First-principles data

silver copper aluminum selenide (AgCuAl2Se4) (space group I-42m, No. 121), (100) face, t_film = 14.0 Å by HISS+SOC → ionization potential (IP) 6.5 eV